DFT results

[LAK with a full core hole on r2SCAN geometries] amorphous indium gallium zinc oxide with an atomic ratio of In:Ga:Zn = 10:1:1, O atom (of a hydroxyl; neighbours In at 2.15 Å (which has 5 O), In at 2.16 Å (5 O), In at 2.33 Å (6 O); H at 0.968 Å; 0.97 Å from the defect) at interstitial H (charge +1; as a hydroxyl; nearest metals In at 2.7 Å, In at 2.7 Å, In at 2.9 Å, Zn at 3.1 Å and In at 3.1 Å) (remark: such values missed their lab check; a learned potential made the glass): O K-edge XANES onset shift (same atom, with defect minus without) = 2.27 eV, O K-edge absorption centroid shift relative to the same atom without the defect = 0.92 eV
[r2SCAN with half a core hole] amorphous indium gallium zinc oxide with an atomic ratio of In:Ga:Zn = 1:1:4, O atom (neighbours Ga at 1.82 Å (which has 4 O), Zn at 1.90 Å (3 O), Zn at 1.95 Å (4 O); 3.13 Å from the defect) at an O vacancy (charge 0; the missing O was bonded to 3 Zn; nearest metals Zn at 1.6 Å, Zn at 1.7 Å, Zn at 2.1 Å, Zn at 3.0 Å and Zn at 3.0 Å) (remark: such values missed their lab check; a learned potential made the glass): O K-edge XANES onset shift (same atom, with defect minus without) = -0.73 eV, O K-edge absorption centroid shift relative to the same atom without the defect = 0.11 eV
[LAK with a full core hole on r2SCAN geometries] amorphous In2O3, O atom (neighbours In at 2.11 Å (which has 5 O), In at 2.14 Å (5 O), In at 2.33 Å (6 O), In at 2.39 Å (6 O); 2.53 Å from the defect) at an O vacancy (charge +2; the missing O was bonded to 3 In; nearest metals In at 2.3 Å, In at 2.3 Å, In at 2.6 Å, In at 3.0 Å and In at 3.5 Å) (remark: such values missed their lab check; a learned potential made the glass; includes a lasting rearrangement of the glass): O K-edge XANES onset shift (same atom, with defect minus without) = -0.70 eV, O K-edge absorption centroid shift relative to the same atom without the defect = 0.06 eV
[LAK with a full core hole on r2SCAN geometries] Ga-Zn-O in the amorphous phase (Ga:Zn at. ratio 1:1), O atom (neighbours Ga at 1.83 Å (which has 4 O), Ga at 1.93 Å (4 O), Ga at 1.97 Å (4 O); 2.11 Å from the defect) at an O vacancy (charge +2; the missing O was bonded to 2 Ga and 1 Zn; nearest metals Ga at 1.8 Å, Zn at 2.5 Å, Ga at 2.6 Å, Ga at 2.7 Å and Ga at 3.4 Å) (remark: such values missed their lab check; a learned potential made the glass; includes a lasting rearrangement of the glass): O K-edge XANES onset shift (same atom, with defect minus without) = 0.48 eV, O K-edge absorption centroid shift relative to the same atom without the defect = -0.01 eV
[r2SCAN with a full core hole] In-Zn-O in the amorphous phase (In:Zn at. ratio 1:5), O atom (neighbours Zn at 1.94 Å (which has 4 O), Zn at 1.95 Å (4 O), Zn at 2.02 Å (4 O), In at 2.23 Å (6 O); 3.99 Å from the defect) at an O vacancy (charge 0; the missing O was bonded to 2 In and 2 Zn; nearest metals In at 1.2 Å, Zn at 2.0 Å, In at 2.5 Å, Zn at 2.7 Å and Zn at 3.6 Å) (remark: such values missed their lab check; a learned potential made the glass): O K-edge XANES onset shift (same atom, with defect minus without) = -0.06 eV, O K-edge absorption centroid shift relative to the same atom without the defect = 0.24 eV
[LAK with a full core hole on r2SCAN geometries] In-Ga-O in the amorphous phase (In:Ga at. ratio 1:5), O atom (neighbours Ga at 1.87 Å (which has 4 O), Ga at 1.90 Å (4 O), Ga at 2.03 Å (4 O); 2.38 Å from the defect) at an O vacancy (charge 0; the missing O was bonded to 1 In and 2 Ga; nearest metals Ga at 1.4 Å, In at 1.7 Å, Ga at 2.6 Å, Ga at 3.5 Å and Ga at 3.5 Å) (remark: such values missed their lab check; a learned potential made the glass; includes a lasting rearrangement of the glass): O K-edge XANES onset shift (same atom, with defect minus without) = -0.03 eV, O K-edge absorption centroid shift relative to the same atom without the defect = 0.13 eV
[LAK with a full core hole on r2SCAN geometries] amorphous indium gallium zinc oxide with an atomic ratio of In:Ga:Zn = 2:3:1, O atom (neighbours Ga at 1.76 Å (which has 3 O), In at 2.06 Å (6 O), Zn at 2.17 Å (5 O); 3.11 Å from the defect) at an O vacancy (charge +2; the missing O was bonded to 2 In and 2 Ga; nearest metals Ga at 2.4 Å, In at 2.5 Å, Ga at 2.6 Å, In at 2.9 Å and In at 3.6 Å) (remark: such values missed their lab check; a learned potential made the glass): O K-edge XANES onset shift (same atom, with defect minus without) = -1.65 eV, O K-edge absorption centroid shift relative to the same atom without the defect = -0.18 eV
[r2SCAN with a full core hole] amorphous Ga-Zn oxide (Ga:Zn = 1:5), O atom (neighbours Zn at 2.00 Å (which has 4 O), Zn at 2.01 Å (4 O), Zn at 2.05 Å (4 O), Zn at 2.06 Å (4 O); 2.86 Å from the defect) at an O vacancy (charge +2; the missing O was bonded to 1 Ga and 3 Zn; nearest metals Zn at 2.2 Å, Zn at 2.4 Å, Zn at 2.8 Å, Ga at 2.9 Å and Ga at 3.1 Å) (remark: such values missed their lab check; a learned potential made the glass; includes a lasting rearrangement of the glass): O K-edge XANES onset shift (same atom, with defect minus without) = 0.11 eV, O K-edge absorption centroid shift relative to the same atom without the defect = -0.15 eV
[r2SCAN with half a core hole] amorphous In-Zn oxide (In:Zn = 2:1), O atom (neighbours Zn at 2.05 Å (which has 5 O), In at 2.07 Å (5 O), In at 2.20 Å (5 O), In at 2.38 Å (6 O); 3.78 Å from the defect) at an O vacancy (charge 0; the missing O was bonded to 3 In and 1 Zn; nearest metals Zn at 1.8 Å, In at 1.8 Å, In at 2.5 Å, In at 2.7 Å and Zn at 3.8 Å) (remark: such values missed their lab check; a learned potential made the glass): O K-edge XANES onset shift (same atom, with defect minus without) = -0.50 eV, O K-edge absorption centroid shift relative to the same atom without the defect = -0.24 eV
[LAK with a full core hole on r2SCAN geometries] amorphous indium gallium zinc oxide with an atomic ratio of In:Ga:Zn = 2:2:1, O atom (of a hydroxyl; neighbours Zn at 2.08 Å (which has 4 O), Zn at 2.08 Å (5 O), In at 2.18 Å (5 O); H at 0.988 Å; 0.99 Å from the defect) at interstitial H (charge +1; as a hydroxyl; nearest metals Zn at 2.5 Å, Zn at 2.6 Å, Ga at 2.7 Å, In at 2.7 Å and In at 2.9 Å) (remark: such values missed their lab check; a learned potential made the glass): O K-edge XANES onset shift (same atom, with defect minus without) = 2.64 eV, O K-edge absorption centroid shift relative to the same atom without the defect = 1.02 eV
[r2SCAN with half a core hole] amorphous In-Ga oxide (In:Ga = 1:1), O atom (neighbours Ga at 2.01 Å (which has 5 O), In at 2.16 Å (5 O), In at 2.24 Å (4 O), In at 2.34 Å (6 O); 2.62 Å from the defect) at an O vacancy (charge +2; the missing O was bonded to 2 In and 1 Ga; nearest metals In at 2.3 Å, In at 2.4 Å, Ga at 3.3 Å, In at 3.4 Å and In at 3.6 Å) (remark: such values missed their lab check; a learned potential made the glass): O K-edge XANES onset shift (same atom, with defect minus without) = -0.64 eV, O K-edge absorption centroid shift relative to the same atom without the defect = -0.36 eV
[LAK with a full core hole on r2SCAN geometries] amorphous indium gallium zinc oxide with an atomic ratio of In:Ga:Zn = 1:1:2, O atom (of a hydroxyl; neighbours Zn at 2.10 Å (which has 4 O), In at 2.18 Å (6 O), In at 2.35 Å (5 O); H at 0.996 Å; 1.0 Å from the defect) at interstitial H (charge +1; as a hydroxyl; nearest metals Zn at 2.2 Å, Zn at 2.5 Å, In at 2.6 Å, In at 2.8 Å and In at 2.8 Å) (remark: such values missed their lab check; a learned potential made the glass): O K-edge XANES onset shift (same atom, with defect minus without) = 1.84 eV, O K-edge absorption centroid shift relative to the same atom without the defect = 0.87 eV